crystal & method & d$_{min}$ (film–substrate) [Å] & interface dipole potential step ΔV [eV] \\
\hline
molybdenum diphosphide (010) on top of Ca$_4$Sb$_2$O(001) & r²SCAN+rVV10 & 2.78 & 1.24 \\